First-principles data

## orthorhombic N$_2$SiTi$_4$(130) (space group Cmcm), outermost layer Si, subsurface Ti
DFT-r2SCAN results
surface energy σ: 1.69 J m-2

## orthorhombic CaGe$_2$O$_5$, Ca vacancy
r2SCAN with HSE06 band edges results
remark: further charges may be stable
full width at half maximum of the emission band at 300 K for electron capture at charge -1: 0.71 eV

## orthorhombic Li$_2$O (space group Pnma), Na dopant on a Li site, Wyckoff 4c, x = 0.01, y = 0.25, z = 0.16
r2SCAN with HSE06 band edges results
zero-phonon line energy E$_{ZPL}$ for capture of an electron by the defect with charge +1: 6.61 eV
d$_{FC}$ (electron capture, initial charge state +1): 1.40 eV
mean phonon energy ħω for electron capture at q = +1: 70 meV
S (Huang–Rhys, lower bound) for e⁻ capture at q = +1: 20.1
classical CC-diagram barrier to nonradiative electron trapping by a defect of charge +1: 4.83 eV
emission peak energy for radiative electron capture in charge state +1: 5.21 eV

## orthorhombic O$_3$PbZr(010) (space group Pbam), outermost layer a half layer of O, subsurface O, from the bulk band edges
DFT-r2SCAN results
ionization potential (IP): 5.86 eV

## tetragonal PPt$_3$Y(100) (space group P4mm), outermost layer YPt, subsurface Pt$_2$P
DFT-r2SCAN results
workfunction: 3.75 eV

## cubic ordered In$_{0.75}$Al$_{0.25}$Sb (space group P-43m), neutral In vacancy, μ_In at the In-rich limit
r2SCAN+rVV10 results
E$_{form}$: 2.68 eV

## monoclinic BF$_5$Zn (space group C2/c)
DFT-r2SCAN results
ΔE$_f$: -2.85 eV atom⁻¹

## orthorhombic CaO$_4$Ti$_2$(130) (space group Cmcm), outermost layer CaO, subsurface 2 O, from the bulk band edges
r2SCAN+U results
ionization potential (IP): 2.55 eV

## tetragonal CuPt$_2$Zn(001) (space group I4/mmm), outermost layer a half layer of CuZn, subsurface 2 Pt
DFT-r2SCAN results
outward relaxation of surface Cu atoms relative to the slab center: -0.25 Å
outward relaxation of surface Zn atoms relative to the slab center: -0.30 Å

## trigonal BaO$_2$Zn (space group P3$_1$21), neutral Zn vacancy, μ_Zn at the Zn-rich limit
DFT-r2SCAN results
unrelaxed formation energy E$_f$: 6.03 eV
total moment difference (final − initial): 2 μB

## ZnB9N (space group R-3m), (10-11) surface, ending in 3 B over B, from the bulk band edges
DFT-r2SCAN results
ionization potential (IP): 4.58 eV

## monoclinic N$_2$SiSr (space group P2$_1$/c), C dopant on a N site, 4e site (0.28, 0.73, 0.12)
r2SCAN with HSE06 band edges results
full width at half maximum of the emission band at 300 K for electron capture at charge 0: 0.59 eV

## CuGa(S$_{1-x}$Se$_x$)$_2$ (x = 0.625) (space group I-42d), random mixed crystal
DFT-r2SCAN results
ΔE$_{mix}$: 7.1 meV per atom
Ω (regular solution model): 0.061 eV per shared site
calculated density: 5.17 g/cm³
volume in excess of the Vegard's law prediction: -0.1 %

## vacancy-ordered double perovskite Cl$_6$Cs$_2$Sn(111), outermost layer CsCl$_3$, subsurface Sn, from the bulk band edges
r2SCAN+rVV10 results
ionization potential (IP): 7.07 eV

## rhombohedral I$_3$Sb(10-14), outermost layer I (out of SbI$_2$), subsurface a half layer of I, SbI (out of SbI$_2$) and SbI$_2$, from the bulk band edges
DFT-HSE06 results
ionization potential (IP): 6.45 eV

## rhombohedral Ag$_3$BO$_3$ (space group R-3c), F dopant on an O site, chemical potentials set by the host's decomposition products
r2SCAN with HSE06 band edges results
energy of defect formation with the Fermi level at the gap centre: 1.38 eV

## orthorhombic AlHoPt(001) (space group Pnma), outermost layer Ho, subsurface Pt
DFT-r2SCAN results
mean of the two principal surface stresses (tension positive): 2.0 N/m

## tetragonal Cs$_3$H$_5$Zn (space group I4/mcm), Cs self-interstitial, chemical potentials set by the host's decomposition products
r2SCAN with HSE06 band edges results
energy of defect formation with the Fermi level at the gap centre: 1.02 eV

## orthorhombic O$_{12}$W$_3$Y$_2$, interstitial H atom, at the allowed chemical potentials that minimize its formation energy
r2SCAN with HSE06 band edges results
formation energy in the +1 charge state with the Fermi level at the valence band maximum: -2.17 eV
formation energy in the 0 charge state with the Fermi level at the valence band maximum: 2.37 eV
formation energy in the -1 charge state with the Fermi level at the valence band maximum: 6.52 eV

## quadruple perovskite BiMn$_7$O$_{12}$ (space group Cm)
DFT-r2SCAN results
average volume per atom: 10.3 A^3/atom

## HfO2 (space group Pca21), Al on Hf's site next to Mg on Hf's site
DFT-HSE06 results
metastable ε(−2/−3) − E$_v$: 1.59 eV
metastable E$_c$ − ε(−2/−3): 4.50 eV

## wurtzite GaP(21-30), outermost layer GaP, subsurface GaP
DFT-r2SCAN results
calculated surface band gap: 1.58 eV

## SnS2 (space group Fd-3m), Al on Sn's site, in the growth that favours it most
r2SCAN with HSE06 band edges results
energy of defect formation with the Fermi level at the gap centre: 0.85 eV

## monoclinic ScSe$_3$Y (space group C2/m), Zr dopant on a Sc site, 2a site (0, 0, 0), most favorable growth conditions for the defect
r2SCAN+rVV10 with HSE06 band edges results
energy of defect formation with the Fermi level at the gap centre: -0.29 eV

## cubic C$_{12}$La$_{21}$Mn$_8$Sn$_7$(110) (space group Fm-3m), outermost layer 2 Sn, subsurface 2 La and 5 La
DFT-r2SCAN results
outward relaxation of surface Sn atoms relative to the slab center: -0.38 Å

## 3C-CSi, C on the Si site paired with a B dopant on a Si site
DFT-HSE06 results
net magnetic moment of the defect with charge +1: 0 μB
net magnetic moment of the defect with charge 0: 1 μB
net magnetic moment of the defect with charge -1: 0 μB

## quartz (O$_2$Si) (space group P3$_2$21), Ga dopant on a Si site paired with an Al dopant on a Si site
DFT-HSE06 results
pair binding energy (Fermi energy at mid-gap, > 0 is attractive): -1.30 eV
pair binding energy (Fermi energy at the conduction band edge, > 0 is attractive): -1.30 eV
pair binding energy (neutral pair from neutral constituents, > 0 is attractive): 0.59 eV

## fluorite CeO$_2$(110), outermost layer CeO$_2$, subsurface CeO$_2$, from the bulk band edges
DFT-HSE06 results
conduction band minimum below the vacuum level: 2.55 eV
measured: CeO2 (Fm-3m): electron affinity = 4 eV (from conduction band minimum versus vacuum)

## rhombohedral Ca$_3$N$_2$(0001) (space group R-3c), outermost layer N, subsurface 3 Ca, from the bulk band edges
DFT-r2SCAN results
conduction band minimum below the vacuum level: 1.51 eV

## PdSO4 (space group C2/c), O vacancy, site 8f at 0.17 0.06 0.79, in the growth that favours it most
r2SCAN with HSE06 band edges results
remark: further charges may be stable
formation energy in the 0 charge state with the Fermi level at the valence band maximum: 0.74 eV

## monoclinic ordered CuGaTe$_{1.5}$S$_{0.5}$ (space group C2), Mg dopant on a Ga site, at the allowed chemical potentials that minimize its formation energy
r2SCAN+rVV10 with HSE06 band edges results
formation energy in the 0 charge state with the Fermi level at the valence band maximum: 1.12 eV
formation energy in the -1 charge state with the Fermi level at the valence band maximum: 1.16 eV

## monoclinic GdO$_{24}$Y$_{15}$(110) (space group C2), outermost layer Y$_3$O$_6$, subsurface Y and, on the other side, outermost layer YO$_2$, subsurface O
DFT-r2SCAN results
average surface energy: 1.34 J m-2
position of filled surface states above the valence band edge: 0.38 eV
E$_{CBM}$ − E$_{SS}$ (lowest unoccupied surface state): 0.71 eV
mean surface stress (f$_{xx}$ + f$_{yy}$)/2 (tension positive): 0.3 N/m